Calculated properties

Sn₄Cs₄Ge₅ (#107) by r2SCAN+rVV10 -> density 4.38 g/cm³, energy above competing phases 29 meV/atom, cohesive energy 3.11 eV/atom
TaHfAlO₆ (#60), (001) slab by r2SCAN meta-GGA -> surface energy 1.4 J/m²
Sc₆K₂S₉ (#162), (0001) slab by r2SCAN meta-GGA -> work function 1.1 eV
Sr13LuCu27PdO28 (P1) by B3LYP -> net magnetic moment 0.0 μB per atom
MoNaSeS (#2), (011̄) slab by r2SCAN meta-GGA -> surface energy 0.5 J/m²
ordered In₀.₂₅Ga₀.₇₅Te (#156) by r2SCAN+rVV10 -> volume 32 Å³ per atom
Al₂In₂Ni₃ (#139), (001) slab, ISPIN = 1 by r2SCAN meta-GGA -> work function 4.6 eV
SiTeSe (P21/c) by r2SCAN+D4 -> shear modulus 7 GPa, Young's modulus 17 GPa
Ta₂Al₃Gd₄TlO₁₆ (#7) by r2SCAN+rVV10 -> shear modulus 61 GPa, Young's modulus 155 GPa
CaY12Zr2TcO24 (R-3) by r2SCAN meta-GGA -> shear modulus 46 GPa, Young's modulus 125 GPa
GaNi₆Ge₂Sb (#156) by r2SCAN meta-GGA -> shear modulus 63 GPa, Young's modulus 169 GPa
MgGa3GeN5 (Cmc21), B on Ge's site by the study of a defect (r2SCAN, against HSE06's band edges, with one trapped carrier's self-interaction removed) -> defect's formation energy in mid-gap, under the growth that favours it 2.05 eV